First-principles data

* monoclinic ZrO₂ (space group P2₁/c), (Si_Zr–Y_Zr) defect complex: PBE0 (remark: some electrons of Si_Zr–Y_Zr(-3) may be the host's own; some electrons of Si_Zr(-2) may be the host's own) binding energy (positive if they attract) (Si_Zr(-2) + Y_Zr(-1) → Si_Zr–Y_Zr(-3)) -0.13 eV
* PbSbS2Cl (space group P21/m): r²SCAN+rVV10 energy above hull 67 meV/atom, cohesive energy 3.35 eV/atom, density 5.27 g/cm³, formation energy with spin-orbit coupling -0.616 eV/atom
* CaSn₂O₅ (calcium tin oxide) (space group P1̄), (001) facet, O-terminated, with Sn beneath, from the bulk band edges: r²SCAN ionization potential 7.9 eV
* V₃B₄ (vanadium boride) (space group Immm), (001) facet, V-terminated, with B beneath: r²SCAN tensile surface stress averaged over directions 2.2 N/m
* BaAgSeF (102) surface (space group P4/nmm), AgF-terminated, with Se beneath, from the bulk band edges: HSE electron affinity 2.3 eV
* N-Nb₂O₅ (201̄) surface, terminated by O (out of NbO), with Nb (out of NbO₂), 2 O (out of NbO₂), Nb (out of NbO) and 2 O beneath, from the bulk band edges: HSE electron affinity 3.9 eV [measured: Nb2O5 (phase not stated): electron affinity = 4.25 eV]
* Ba₂SrO₃ (barium strontium oxide) (space group Immm), (103) facet, O-terminated, with Ba₂SrO beneath, from the bulk band edges: HSE ionization potential 4.0 eV
* zinc blende InAs, Mg_In defect, at the chemical potential limit most favorable to the defect: r²SCAN+rVV10 with HSE06 band edges formation energy with Fermi level in mid gap 0.60 eV
* double perovskite La₂ZnTiO₆, Al_Ti defect, at the chemical potential limit most favorable to the defect: r²SCAN with HSE06 band edges formation energy with Fermi level at valence band top (charge +1) 1.25 eV, formation energy with Fermi level at valence band top (charge -1) 2.06 eV
* NaPbB₅O₉ (space group P2₁/c), Fe_Na defect, at the chemical potential limit most favorable to the defect: r²SCAN with HSE06 band edges (remark: further charges may be stable) formation energy with Fermi level in mid gap 1.21 eV
* Cs₂NaC₆N₉ (112̄0) surface (space group P6₃/m), N-terminated, with N, 4 C (out of C₄N₄), 4 N (out of C₄N₄) and N beneath, from the bulk band edges: r²SCAN electron affinity 1.8 eV
* Sr₄Nb₂O₉ (strontium niobium oxide) (space group P6₃/m), Srᵢ defect: r²SCAN with HSE06 band edges (remark: further charges may be stable) unpaired electrons (charge +2) 0.00, unpaired electrons (charge +1) 1, unpaired electrons (charge 0) 0.00
* wurtzite GaN, Bi_Ga defect: r²SCAN with HSE06 band edges (remark: further charges may be stable) emission width at 300 K (hole capture at charge 0) 0.47 eV
* intermetallic YAuIn (112̄1) surface (space group P6̄2m), AuIn-terminated, with Y beneath and, on the other side, terminated by 2 Au, with 2 Y beneath: r²SCAN mean surface energy 1.10 J/m², mean tensile surface stress averaged over directions 1.3 N/m
* ThSi2-type YSi₂ (103) surface (space group I4₁/amd), Si-terminated, with YSi beneath: r²SCAN outer atoms move out from slab middle (Si) -0.13 Å
* CaGeN2 (space group I-42d), neutral Ge vacancy, Ge-rich: r²SCAN defect formation energy 5.9 eV
* AgGaSeS (space group Cc), (11-1) surface, ending in Se over Ga, from the bulk band edges: r²SCAN electron affinity 4.6 eV
* MgAl₂O₄ spinel (110) surface, terminated by half a layer of Al, with O beneath, from the bulk band edges: r²SCAN electron affinity 1.1 eV
* Ba5Ta4O15 (space group P-3m1), neutral Ba vacancy, site 2d at 1/3 2/3 0.21, Ba-rich: r²SCAN change of net moment 0.0 μB
* 2H-WS₂ (space group P6₃/mmc), (C_S–Re_W) defect complex: HSE transition level above valence band (0/-1) 0.92 eV, transition level below conduction band (0/-1) 0.59 eV
* Y₃As₂Te (101̄2) surface (space group P3̄m1), Y-terminated, with YAs₂Te beneath: r²SCAN+rVV10 tensile surface stress averaged over directions 1.3 N/m
* Sr3CoRuO6 (space group C2/c), Co and Ru on each other's sites, charge: 0: r²SCAN+U energy to exchange two nearby atoms 1.61 eV
* BaZnP₂O₇ (space group P1̄), Zn_Ba defect, at the chemical potential limit most favorable to the defect: r²SCAN with HSE06 band edges formation energy with Fermi level at valence band top (charge +2) 0.61 eV, formation energy with Fermi level at valence band top (charge +1) 0.46 eV, formation energy with Fermi level at valence band top (charge 0) 1.65 eV, formation energy with Fermi level at valence band top (charge -1) 6.35 eV, formation energy with Fermi level at valence band top (charge -2) 11.67 eV
* intermetallic YRhGa (001) surface (space group Pnma), Ga-terminated, with Rh beneath: r²SCAN surface energy 1.6 J/m²
* MgCd₂S₃ (magnesium cadmium sulfide) (space group Cmc2₁), (110) facet, MgCdS₂-terminated, with Cd₂S₂ beneath: r²SCAN surface energy 0.5 J/m²
* Ti₄Ni₂O (titanium nickel oxide) (space group Fd3̄m), pair of Ni_Ti and Ti_Ni antisite defects, charge: 0: r²SCAN energy to exchange two nearby atoms 1.57 eV
* Mg₄CdTe₅ (magnesium cadmium telluride) (space group P3m1), (112̄0) facet, Mg₄CdTe₅-terminated, with Mg₄CdTe₅ beneath, from the bulk band edges: HSE ionization potential 6.0 eV
* BiBO₃ (space group P2₁/c), small electron polaron: r²SCAN trapping energy 0.75 eV, level below conduction band 2.32 eV, distortion energy 1.57 eV, hopping barrier 0.30 eV
* Tb7FeI12 (space group R-3), (11-20) surface, ending in I over I: r²SCAN+rVV10 (remark: 4f moments left out) moment within spheres of topmost atoms (Fe) 0.59 μB
* epsilon-Ag₃Sn (space group Pmmn), single titanium impurity atom: r²SCAN (remark: it replaces Ag; with a chemical potential of 0.0 eV for the replaced atom) heat of solution from its element 0.07 eV
* HfO₂ (hafnium oxide) (space group Pca2₁), (Si_Hf–Oᵢ) defect complex: HSE (remark: the host may rearrange around O_i(+2)) binding energy (positive if they attract) (Fermi level at the host's own trapped hole's level) 0.71 eV
* Ti₂Pt₂GaSb (titanium platinum gallium antimonide) (space group I4̄2d), (101) facet, TiSb-terminated, with Pt and TiGa beneath, from the bulk band edges: r²SCAN ionization potential 4.5 eV